First-principles data

| compound | space group | functional | remark | highest zone-center phonon frequency [cm⁻¹] |
|---|---|---|---|---|
| La$_{6}$SbPSe$_{4}$ | C2/m | PBEsol | without LO-TO splitting | 241 |